formula	system	method	remark	core-level Pt 4f7/2 binding energy (from the Fermi level, calibrated to one measured line) [eV]	core-level Pt 4f7/2 binding-energy shift (relative to the substrate's own line) [eV]	initial-state part of the Pt 4f7/2 shift (relative to the substrate's own line) [eV]	final-state (screening) part of the Pt 4f7/2 shift (relative to the substrate's own line) [eV]
bare Pt(111)	surface Pt atom (bonded to 9 Pt, and to Co of the adsorbate; level with the adsorbate-free surface's top heavy atom) beside the adsorbed product of the step CoCp(CO)2 → Co(C5H5)(CO)* + CO*, coverage 0.94 per nm²	r²SCAN ΔSCF on r²SCAN+rVV10 geometries	its lab check passed, but had no case like this; not fully relaxed in its magnetic state; the product may have lower forms	71.10	0.04	-0.09	0.13